DFT results

Within DFT (r2SCAN), Ba2PdAs2O8 (C2/m, #12) is found to have a hole effective mass along b of 2.2 m0. BaSi6ON8 (Imm2) was studied in DFT (r2SCAN), where its hole effective mass along b equals 1.5 m0, its hole effective mass along the a axis equals 2.4 m0 and its mh* along c equals 9.0 m0. Within DFT (r2SCAN), Zr4CaN6 (Cmcm, #63) is found to have a hole effective mass along the a axis of 0.70 m0, a hole effective mass along b of 1.8 m0 and a mh* along c of 2.5 m0. Within DFT (r2SCAN), LaS2H (P2_1/m, #11) is found to have a hole effective mass along the a axis of 0.40 m0, a hole effective mass along b of 1.0 m0 and a mh* (⊥ ab plane) of 43 m0. Within r2SCAN+rVV10, Rb2Tl2PbCl6 (C2/m) is found to have a hole effective mass along [101] of 0.70 m0, a hole effective mass along b of 3.7 m0 and a hole mass mh at 6 degrees from [10−1] of 16 m0. NdPrCl6 (P-6, #174) was studied in r2SCAN+rVV10, where its effective mass of holes in the a–b plane equals 3.7 m0 and its mh* along c equals 1.9 m0. ReCsBr4 (Pbca, #61) was studied in r2SCAN+rVV10, where its hole effective mass along b equals 3.8 m0, its hole effective mass along the a axis equals 4.4 m0 and its mh* along c equals 15 m0. Within r2SCAN+U, VP2O7 (Fdd2) is found to have a hole effective mass along b of 47 m0. WZnO4 (P2_1/c, #14) was studied in DFT (r2SCAN), where its effective mass of holes at 13° to the ab-plane normal equals 0.60 m0, its effective hole mass along a direction 13° from the a axis equals 0.97 m0 and its hole effective mass along b equals 1.1 m0. Ca6Si2O (P21/c) was studied in DFT (r2SCAN), where its hole effective mass along b equals 2.3 m0, its effective mass of holes at 11° to the ab-plane normal equals 2.8 m0 and its effective hole mass along a direction 11° from the a axis equals 3.1 m0. Within DFT (r2SCAN), AgTeO4 (P-1) is found to have a hole mass mh at 12 degrees from [1−11] of 1.1 m0, a hole mass mh at 15 degrees from [111] of 2.6 m0 and a hole mass mh at 18 degrees from [10−1] of 9.4 m0. RuC4O4 (Ibam, #72) was studied in r2SCAN+rVV10, where its mh* along c equals 1.1 m0, its hole effective mass along the a axis equals 7.5 m0 and its hole effective mass along b equals 8.2 m0. Within r2SCAN+rVV10, BiSr4Te2Br (I4/mmm, #139) is found to have an effective mass of holes in the a–b plane of 0.46 m0 and a mh* along c of 0.77 m0. SrRaCl4 (P4/mmm, #123) was studied in r2SCAN+rVV10, where its effective mass of holes in the a–b plane equals 1.4 m0 and its mh* along c equals 4.1 m0. Within DFT (r2SCAN), Ga2Al2Sb2O9 (Pbam) is found to have a hole effective mass along the a axis of 1.9 m0, a hole effective mass along b of 4.9 m0 and a mh* along c of 5.2 m0. NaGaCr2O8 (C2/m) was studied in DFT (r2SCAN), where its hole effective mass along b equals 1.4 m0, its hole mass mh at 17 degrees from [10−1] equals 2.0 m0 and its hole mass mh at 5 degrees from [101] equals 34 m0. Within r2SCAN+rVV10, antarcticite (CaCl2·6H2O) is found to have an effective mass of holes in the a–b plane of 26 m0 and a mh* along c of 0.86 m0. Within DFT (r2SCAN), α-FeP4 (P21/c) is found to have a mh at 21° to [001] of 0.73 m0, a hole effective mass along b of 1.6 m0 and a hole effective mass at 21° from the normal to the bc plane of 2.8 m0. Bi5CoFe4O15 (P1) was studied in r2SCAN+U, where its hole effective mass at 31° from the normal to the bc plane equals 1.1 m0, its hole mass mh at 26 degrees from [1−11] equals 1.4 m0 and its hole mass mh at 27 degrees from [011] equals 7.4 m0. TbLiK2Cl6 (P2_1/c, #14) was studied in r2SCAN+rVV10, where its mh at 16° to [001] equals 6.2 m0, its hole effective mass at 16° from the normal to the bc plane equals 7.6 m0 and its hole effective mass along b equals 8.5 m0. Within r2SCAN+rVV10, Bi3Ca6P (C2/m, #12) is found to have a hole effective mass along b of 1.9 m0, a hole effective mass at 4° from the normal to the bc plane of 2.1 m0 and a mh at 4° to [001] of 4.5 m0. Within r2SCAN+rVV10, In3MgK3Br8 (R-3m, #166) is found to have an effective mass of holes in the a–b plane of 3.0 m0 and a mh* along c of 0.66 m0. UDy3Rb3S8 (R-3m, #166) was studied in r2SCAN+rVV10, where its effective mass of holes in the a–b plane equals 10 m0. BaSrReN3 (P63/mmc) was studied in DFT (r2SCAN), where its effective mass of holes in the a–b plane equals 25 m0 and its mh* along c equals 0.40 m0.